Calculated properties

We ran r2SCAN+rVV10 with PBEsol's Born charges and ε∞ on perovskite SrZrO3 with 2 Ba for Sr in 8 formula units (one quasi-random cell, stress-free, space group P21/m, pseudocubic axes a ≤ b ≤ c, single domain at 0 K and fixed strain) (remark: not checked against measurements) and found that its differential permittivity along b averaged over fields from −1 to +1 MV/cm is 40.5, its field-induced polarization along b at 1 MV/cm is 3.50 μC/cm² and its b-axis energy storage density (ESD) at 1 MV/cm is 1.73 J/cm³.

We ran DFT-PBEsol on anatase-phase TiO2 in which 1 Y and 1 V replace Ti atoms in a cell of 8 formula units (lowest-energy config. found, zero-stress cell, s.g. Cm, ideal-anatase axes a ≤ b, monodomain, const. strain, 0 K) (remark: the same calculation in r2SCAN+rVV10 missed its lab check; functionals give different space groups; the cell is polar, so this may be a frozen ferroelectric's response) and found that its large-signal εr (E ∥ a, ±1 MV/cm) is 99.6, its induced dipole moment per unit volume along a at 1 MV/cm (stiffer bias polarity) is 6.96 μC/cm², its energy-storage density W at E = 1 MV/cm (E ∥ a, stiffer sense) is 2.66 J/cm³, its induced polarization along the a axis at 1 MV/cm for the softer field polarity is 10.50 μC/cm² and its volumetric energy density on charging to 1 MV cm⁻¹ in the dielectrically softer sense along a is 2.69 J/cm³.

When BaTiO3 (perovskite, 8 f.u.) with La-for-Ba substitution (×2) and Ba vacancy (×1) (Cm symmetry, lowest in energy of the configurations tested, zero-stress cell, axes apc ≤ bpc ≤ cpc, single domain at constant strain and 0 K) is calculated with DFT-PBEsol (remark: the same calculation in r2SCAN+rVV10 missed its lab check; functionals disagree on how polar it is; seems to include a switch that may be irreversible; the cell is polar, so this may be a frozen ferroelectric's response), the large-signal εr (E ∥ a, ±1 MV/cm) is 280, the induced dipole moment per unit volume along a at 1 MV/cm (stiffer bias polarity) is 9.57 μC/cm², the energy-storage density W at E = 1 MV/cm (E ∥ a, stiffer sense) is 4.14 J/cm³, the induced polarization along the a axis at 1 MV/cm for the softer field polarity is 39.75 μC/cm² and the volumetric energy density on charging to 1 MV cm⁻¹ in the dielectrically softer sense along a is 4.66 J/cm³.

When anatase (TiO2)_8 containing 1 substitutional Zr at Ti positions ((101) film at -2% biaxial strain, space group Cm, the ideal anatase cell's axes, single domain at 0 K and fixed strain) is calculated with r2SCAN+rVV10 with PBEsol's Born charges and ε∞ (remark: this method missed its lab check; the cell is polar, so this may be a frozen ferroelectric's response), the ΔD/(ε0 ΔE) normal to the film between E = ±1 MV/cm is 68.3, the out-of-plane ΔP at 1 MV/cm (stiffer polarity) is 5.36 μC/cm² and the out-of-plane energy storage density at 1 MV/cm (stiffer polarity) is 2.63 J/cm³.